First-principles data

Compound; Symmetry; System; Functional; WF [eV]
VMoN; P4/nmm; (100) surface, 5.8 Å film; DFT (PBEsol); 3.99
TiMo; Pmmn; (010) facet, 4.7 Å film; DFT (r2SCAN); 3.58